Ni on Si's site in amorphous Si3N4 (mean over sites, Fermi level at the valence band's top, against fcc Ni and Si) was studied in r2SCAN (remark: the same calculation in HSE06 failed its lab check in oxides; a learned potential made the glass), where its ΔEf (charge state 0) equals 5.50 eV, its ΔEf (charge state -1) equals 5.80 eV, its ΔEf (charge state -2) equals 7.19 eV and its ΔEf (charge state -3) equals 10.13 eV.
Within r2SCAN, a Cr dopant on a Si site in non-crystalline HfSiO₄ (site-averaged value, EF = Ev, elemental references Cr (bcc, A2) and Si) (remark: the same calculation in HSE06 failed its lab check; a learned potential made the glass) is found to have a ΔEf (charge state +2) of 2.61 eV, a ΔEf (charge state +1) of 2.59 eV, a ΔEf (charge state 0) of 3.45 eV, a ΔEf (charge state -1) of 5.90 eV and a ΔEf (charge state -2) of 9.75 eV.